{"formula": "cleavage by HF with HCl of the Si–N bond of Si(OSiH3)3–NHSiH3, a silicon oxynitride cluster, in aqueous medium", "case": "3 more waters included explicitly, 1 mol dm⁻³ etchant with its components already associated, proceeds associatively", "xc": "PBE0-D3(BJ)/SMD//B3LYP-D4", "remark": "this method missed its lab check; ωB97M-V's Si-N barriers are far below those from measured etch rates", "free energy of activation ΔG_act (25 °C, max. rise from reactants or any prior minimum) [kJ/mol]": 43.6, "log10 of the Eyring rate constant per bond (s⁻¹) at 25 °C and 1 M preassociated etchant": 5.2}
{"formula": "aqueous-phase hydrolysis of the Si-O linkage by H3O⁺ in the Si(OSiH3)2(CH3)-OSiH3 cluster representing a low-κ organosilicate dielectric", "case": "3 additional explicit water molecules, 1 M etchant, associative pathway, not the lowest path found", "xc": "ωB97M-V/SMD//B3LYP-D4", "remark": "this method missed its lab check; probably too high, as the hydronium must stay beside the bond", "free energy of activation ΔG_act (25 °C, max. rise from reactants or any prior minimum) [kJ/mol]": 99.2}
{"formula": "F⁻-induced Si–Si bond scission in the silicon model cluster Si(SiH3)(OH)2–SiH3 in water", "case": "explicit solvation by 2 further H2O, 1 mol dm⁻³ etchant, by an associative mechanism", "xc": "ωB97M-V/C-PCM//B3LYP-D4", "remark": "this method missed its lab check", "free energy of activation ΔG_act (25 °C, max. rise from reactants or any prior minimum) [kJ/mol]": 27.0, "base-10 logarithm of the per-bond Eyring rate in s⁻¹ at 25 °C and an etchant concentration of 1 mol L⁻¹": 8.1}
{"formula": "the aqueous cleavage of the Ge-O bond of GeF3-OSi(OH)3 (a cluster model of a silicate of Ge) by H3PO4", "case": "3 further explicit waters, etchant at 1 mol/L, associative path", "xc": "LC-ωPBE-D3(BJ)/SMD//B3LYP-D4", "remark": "this method missed its lab check", "free energy of activation ΔG_act (25 °C, max. rise from reactants or any prior minimum) [kJ/mol]": 55.0, "base-10 logarithm of the per-bond Eyring rate in s⁻¹ at 25 °C and an etchant concentration of 1 mol L⁻¹": 3.2}
{"formula": "attack by H2O2, with retention of its O–O bond, that ruptures the Al–O bond of an Al(OH)F(H2O)-OAl(OH)2(H2O) cluster representing Al2O3 in aqueous medium", "case": "with 3 extra explicit water molecules and 1 M etchant, route where the new group first attaches to the metal", "xc": "ωB97M-V/SMD//B3LYP-D4", "remark": "this method missed its lab check; the metal has fewer neighbors than in many solids, so may react far more easily than its film; the metal may hold too few waters; ωB97M-V's barriers on metals are below measured ones; forms with a further bridge, which can be much lower, were left out", "free energy of activation ΔG_act (25 °C, max. rise from reactants or any prior minimum) [kJ/mol]": 50.7, "base-10 logarithm of the per-bond Eyring rate in s⁻¹ at 25 °C and an etchant concentration of 1 mol L⁻¹": 3.9}
{"formula": "NH3-aided aqueous reaction of water with the TiO2 model cluster Ti(OH)3-OTi(OH)3 that breaks the Ti–O bond", "case": "3 extra explicit H2O, [etchant] = 1 M, hydrolysis pathway", "xc": "ωB97M-V/C-PCM//B3LYP-D4", "remark": "this method missed its lab check; B3LYP-D4 and ωB97M-V disagree, so the saddle may be misplaced; the metal has fewer neighbors than in many solids, so may react far more easily than its film; the metal may hold too few waters; ωB97M-V's barriers on metals are below measured ones; forms with a further bridge, which can be much lower, were left out", "free energy of activation ΔG_act (25 °C, max. rise from reactants or any prior minimum) [kJ/mol]": 22.6, "base-10 logarithm of the per-bond Eyring rate in s⁻¹ at 25 °C and an etchant concentration of 1 mol L⁻¹": 8.8}
{"formula": "Si–O bond cleavage in SiF3-OSiH3 (a cluster model of SiO2) by H3PO4 in aqueous solution", "case": "explicit solvation by 4 further H2O, 1 mol dm⁻³ etchant, by an associative mechanism", "xc": "ωB97M-V/SMD//B3LYP-D4", "remark": "this method missed its lab check", "free energy of activation ΔG_act (25 °C, max. rise from reactants or any prior minimum) [kJ/mol]": 38.5, "base-10 logarithm of the per-bond Eyring rate in s⁻¹ at 25 °C and an etchant concentration of 1 mol L⁻¹": 6.0, "log_10 of the second-order transition-state theory rate constant per bond in M⁻¹ s⁻¹ (25 °C, dilute limit)": 6.0}
{"formula": "the aqueous cleavage of the Si-Si bond of Si(SiH3)3-SiH3 (a cluster model of silicon) by OH⁻ with N(CH3)4⁺", "case": "3 further explicit waters, etchant at 1 mol/L, its parts already together, associative path", "xc": "r2SCAN-D4/SMD//B3LYP-D4", "remark": "this method missed its lab check", "free energy of activation ΔG_act (25 °C, max. rise from reactants or any prior minimum) [kJ/mol]": 65.3, "log10 of the Eyring rate constant per bond (s⁻¹) at 25 °C and 1 M preassociated etchant": 1.4}
{"formula": "aqueous HF + HCl etch step that breaks the Si-O bond of the SiO2 model cluster Si(OSiH3)2(OH)-OH", "case": "3 more waters included explicitly, 1 mol dm⁻³ etchant with its components already associated, proceeds associatively", "xc": "r2SCAN-D4/SMD//B3LYP-D4", "remark": "this method missed its lab check", "free energy of activation ΔG_act (25 °C, max. rise from reactants or any prior minimum) [kJ/mol]": 56.1, "log10 of the Eyring rate constant per bond (s⁻¹) at 25 °C and 1 M preassociated etchant": 3.0}
{"formula": "aq. H2O2 oxidation of Ga(OH)2(H2O)-PH2 (Ga-P bond, GaP cluster model)", "case": "+1 explicit H2O, [etchant] = 1 M, multi-step oxidation mechanism", "xc": "ωB97M-V/C-PCM//B3LYP-D4", "remark": "this method missed its lab check; B3LYP-D4 and ωB97M-V disagree, so the saddle may be misplaced; probably too high, as this functional overestimates saddles with a long O-O bond; the metal has fewer neighbors than in many solids, so may react far more easily than its film; the metal may hold too few waters; ωB97M-V's barriers on metals are below measured ones", "free energy of activation ΔG_act (25 °C, max. rise from reactants or any prior minimum) [kJ/mol]": 90.8, "base-10 logarithm of the per-bond Eyring rate in s⁻¹ at 25 °C and an etchant concentration of 1 mol L⁻¹": -3.1}
{"formula": "the aqueous cleavage of the Ge-O bond of Ge(GeH3)3-OH (a cluster model of germanium) by water", "case": "3 further explicit waters, in pure water, associative path", "xc": "PBE0-D3(BJ)/SMD//B3LYP-D4", "remark": "this method missed its lab check", "free energy of activation ΔG_act (25 °C, max. rise from reactants or any prior minimum) [kJ/mol]": 107.8, "log10(k_Eyring/s⁻¹) per bond at 25 °C in pure water": -6.1}
{"formula": "OH⁻ attack on a Zr(OH)2F-OZr(OH)3 cluster representing ZrO2 with Zr–O bond rupture in aqueous medium", "case": "3 extra explicit H2O, [etchant] = 1 M, hydrolysis pathway", "xc": "ωB97M-V/C-PCM//B3LYP-D4", "remark": "this method missed its lab check; the metal has fewer neighbors than in many solids, so may react far more easily than its film; the metal may hold too few waters; ωB97M-V's barriers on metals are below measured ones; forms with a further bridge, which can be much lower, were left out", "free energy of activation ΔG_act (25 °C, max. rise from reactants or any prior minimum) [kJ/mol]": 58.8, "base-10 logarithm of the per-bond Eyring rate in s⁻¹ at 25 °C and an etchant concentration of 1 mol L⁻¹": 2.5}